HSE06 on r²SCAN geometries gives an In atom (bonded to 6 O; 3.13 Å from the defect) at interstitial H (charge +1; as a hydroxyl; nearest metals In at 2.6 Å, In at 2.7 Å, In at 2.7 Å, In at 2.8 Å and In at 3.0 Å) in amorphous In-Zn oxide (In:Zn = 5:1) (remark: such values missed their lab check, which had only other elements; a learned potential made the glass) a ¹¹⁵In NQCC (C_Q) of 359 MHz.
LAK on r²SCAN geometries predicts that an In atom (bonded to 6 O; 3.00 Å from the defect) at interstitial H (charge -1; as a hydroxyl; nearest metals In at 2.3 Å, Zn at 2.5 Å, In at 2.6 Å, Zn at 2.8 Å and In at 2.9 Å) in amorphous In-Ga-Zn-O (In:Ga:Zn = 4:2:3) (remark: such values missed their lab check, which had only other elements; a learned potential made the glass; metals trap two of the electrons, and in HSE06 such forms are almost never as stable as charge +1; includes a lasting rearrangement of the glass; the sign means little, as η is near 1) has a ¹¹⁵In NQCC (C_Q) of 167 MHz.